DFT results

Task: estimate the DFT-r2SCAN result for sodium replacing calcium (NaCa) in Ca1 Cu1 Ge2 Pt1 (I-4m2) (sublattice concentration 1/5).
Answer: density of states within about 0.4 eV of the Fermi level 0.412 states/eV per atom

Task: estimate the DFT-r2SCAN result for the neutral nitrogen vacancy (VN) (site 2 of 2) in C1 N4 Ti5 (I4/mmm) (periodic cell with 50 atoms).
Answer: mean outward shift of the defect site's first shell of neighbours 0.096 Å and largest shift of a host atom 0.113 Å

Q: What does OFR2 give for BaCaHf2O6 (Imm2)?
A: The calculated widest gap near the Fermi level is 4.155 eV and the calculated gap between filled and empty levels is 4.155 eV.

Task: estimate the vdW-DF3-opt2 result for an ordered PbSe0.75Te0.25(001) slab (P21/m) (10.1 Å slab).
Answer: ionization energy 4.97 eV

Q: What does DFT-PBEsol give for niobium replacing tin (NbSn) in Fe1 O4 Sn1 Zn1 (Imma) (sublattice concentration 1/4)?
A: The density of states within about 0.4 eV of the Fermi level is 0.235 states/eV per atom, the spin polarisation near the Fermi level is -89.35 %, the net spin moment of the cell is 15.11 μB and the largest spin moment on one atom is 3.430 μB.

Task: estimate the DFT-PBEsol result for an Al3 Ru1 Sn2 Y3(10-10) slab (P-62m) (6.2 Å slab).
Answer: calculated band gap 0.00 eV

Task: estimate the r²SCAN+D3(BJ) result for the (010) surface of alpha-HGaO2 (Pnma) (7.4 Å film) (remark: doubtful: it includes the strain energy of another functional's geometry).
Answer: surface energy 1.64 J/m2

Q: What does DFT-PBEsol give for Al1 Co1 Ge1 (P4/nmm) (remark: without LO-TO splitting)?
A: The highest zone-center phonon frequency is 362 cm-1.

Q: What does DFT-HSE06 give for the (100) surface of Zr5Cu2Al (I4/mmm) (4.3 Å film)?
A: The calculated band gap is 0.00 eV.

Q: What does v2-sregTM give for iron replacing palladium (FePd) in Pd1 S3 Si1 (C2/m) (sublattice concentration 1/6) (remark: doubtful)?
A: The calculated widest gap near the Fermi level is 0.517 eV.

Task: estimate the r²SCAN+D3(BJ) result for a 2D sheet of B1 Bi1 Ca1 S4 (C2/m) (1-layer slab) (remark: doubtful).
Answer: hole mass (harmonic mean over directions) 0.595 m_e

Task: estimate the DFT-PBEsol result for LuCuIn (P31m).
Answer: density of states within about 0.4 eV of the Fermi level 0.403 states/eV per atom